Calculated properties

PBE+D3(BJ) gives ScSb3SeTe5 (space group Cm) an average Sc-site bond length (5 nearest neighbors) of 2.918 Å.